First-principles data

formula; case; theory; remark; result
α-cristobalite SiO2(101) with 4.9 single Si-OH groups per nm²; "reaction O-AlMe(OiPr)* + H2O → O-Al(OH)(OiPr)* + CH4 (co-reactant's ligand exchange; following O-H* + AlMe2(OiPr) → O-AlMe(OiPr)* + CH4; the grafted Al is bonded to one O and one OH of the surface), periodic surface cell, 1.63 nm²"; RPBE//r2SCAN+rVV10; not checked against measurements; "E_ads before reaction (negative = bound) -0.47 eV; reaction energy ΔE, separated reactants → separated products -1.38 eV; pre-desorption reaction energy, from separated reactants to adsorbed products -1.27 eV; energy cost of desorbing the gaseous product from the surface -0.11 eV"
otherwise H-covered Si(001)-2×1; reaction NH3(g) → NH2* + H* (dissociative adsorption) at neighbouring atoms of two dimers in one row (bare Si and bare Si), 2.36 nm² cell; rev-vdW-DF2//r2SCAN+rVV10; not checked against measurements; "E_ads before reaction (negative = bound) -1.41 eV; reaction energy relative to the separated reactants -2.46 eV"